| Formula | Space group | System | Method | Remark | Result |
|---|---|---|---|---|---|
| an extra Ga atom in amorphous Ti37Al27C36 | - | relaxed from the largest voids, mean over sites | r²SCAN | not checked against measurements; a learned potential made the glass; an estimate, as the glass settled further at some sites | E_sol (ref. bulk Ga) 0.44 eV |
| ZrSiO4 | I41/amd | Mn migration by the interstitial mechanism, path: the lowest for long-range travel along one line, charge 0 | r²SCAN | the supercell may bias an open shell's anisotropy; an unconfirmed saddle; not checked against measurements | rate of change of the diffusion barrier with equibiaxial tensile strain in the (001) plane 18 meV/%; (∂Em/∂ε)_min over orientations, uniaxial stress along [100], tension positive 6 meV/%; (∂Em/∂ε)_max over orientations, uniaxial stress along [100], tension positive 10 meV/% |
| Cd-substituted AlP (F-43m, 3.12% Cd occupancy on the Al site, 7.6×10²⁰ cm⁻³) | - | periodic dopants in charge state q = 0, undoped lattice parameters from r2SCAN, w/o SOC | LAK on r2SCAN geometries | not checked against measurements | calculated undoped host band gap 2.399 eV |
| h-BN | P63/mmc | O on N's site next to a vacancy of B, at the measured lattice, charge 0, spin 1, about C2v symmetry, nucleus: B with 3 N at 1.40 to 1.45 Å, 1.4 Å from the atom with the most spin, mean of 2 alike | HSE06 | in a test radical the isotropic part was over 25% off the all-electron value | principal ¹¹B hyperfine coupling constant of smallest magnitude 0.77 MHz; principal ¹¹B hyperfine coupling constant with the second-largest absolute value -8.16 MHz; largest-magnitude principal value of A(¹¹B) -11.7 MHz; part of the ¹¹B hyperfine constant a_iso due to core-electron spin polarization 0.30 MHz |
| monoclinic (P21/c) HfO2 with Sc on 3.12% of cation sites and H on 1.56% of anion sites | - | 0 GPa, Hf31ScO63H quasirandom supercell, single configuration | LDA | not checked against measurements | ΔE relative to the polar Pca2_1 phase -51.5 meV per formula unit |
| amorphous In-Ga-Zn oxide (In:Ga:Zn = 4:1:1) | - | O atom (bonded to 3 In and 1 Zn; 3.98 Å from the defect) at interstitial H (charge +1; as a hydroxyl; nearest metals In at 2.5 Å, Zn at 2.5 Å, In at 2.6 Å, In at 2.8 Å and In at 3.0 Å) | r²SCAN | such values missed their lab check; a learned potential made the glass | ¹⁷O quadrupolar coupling constant C_Q -2.84 MHz; quadrupole asymmetry parameter η 0.66 |
| hexagonal gallium mononitride | - | defect pair of a Zn-for-Ga substitution and a S-for-N substitution (Zn_Ga–S_N), charge-state-specific ground-state geometry | DD-r2SCAN | not checked against measurements | V_rel (q = 0) 13.1 Å3; strain derivative of the formation energy in charge state 0 under tensile biaxial strain in the (001) plane -248 meV/%; strain sensitivity of the defect formation energy under [100] uniaxial tensile stress, signed minimum over orientations (q = 0) -89 meV/%; highest slope of formation energy vs. tensile strain among defect orientations, uniaxial stress along [100], charge 0 -81 meV/% |
| antipolar Pbca phase of Hf0.25Zr0.75O2 with Al substituted on 6.25% of the cation sites and 1.56% of the O sites vacant for charge compensation | - | 0 GPa, Zr23Hf7Al2O63 quasirandom supercell, single configuration | r2SCAN+rVV10 | - | effective number of nearest neighbors of Al 4.8; mean bond length around Al 1.907 Å; effective number of nearest neighbors of Zr 6.7; mean bond length around Zr 2.143 Å; effective number of nearest neighbors of Hf 6.8; mean bond length around Hf 2.131 Å |